Simulation summary

Compound; Space group; Case; Method; Remark; Formation energy [eV/atom]
Cd3Se2S; Pm; -; r2SCAN; -; -0.76
LiRbGeF6; P312; -; r2SCAN; -; -2.99
NiPd3Mo; C2/c; -; PET-OMat-S (machine-learned potential); -; -0.06
SnCdCl6; R-3; -; HSE06; -; -1.01
SnPbCdMgTe4; P2/m; -; PBEsol; -; -0.42
TiHf3C2S2; P-3m1; ordered P-3m1 structure with 5% unlike-atom pairs; PBEsol; -; -1.42
Mg2Ni3Pt3; Pmmm; -; SevenNet-0 (machine-learned potential); -; -0.37
GeSi7; R-3m; -; WC; -; 0.01
Fe3Pt2Co3; P-4m2; -; revTPSS; doubtful: it includes the strain energy of another functional's geometry; -0.08
ZnMg3O4; Cmmm; -; HSE06; -; -2.45
TiW3Se8; P-6m2; -; r2SCAN; doubtful: it includes the strain energy of another functional's geometry; -0.73
Ga2CuTe4; Ama2; -; r2SCAN; -; -0.31